According to MACE-MPA-0 (machine-learned potential), Sr6Sb3O2 [I4/mmm] has a ΔHf of -1.71 eV per atom. According to TM, a (100)-oriented surface of Ca2Ir2Ga [Immm] (4.0 Å film) has an electronic density of states near the Fermi level (within about 0.2 eV) of 0.877 states/eV per atom.